LiH [P63/mmc] (temperature: 600, doping: 20) was studied in r²SCAN, where its complexity factor with 10²⁰ electrons per cm³ at 600 K equals 3.4, its ratio of the best axis's peak power factor with electrons at 600 K to the worst axis's at that doping equals 1.7, its complexity factor with 10²⁰ holes per cm³ at 600 K equals 5.4 and its ratio of the best axis's peak power factor with holes at 600 K to the worst axis's at that doping equals 2.0.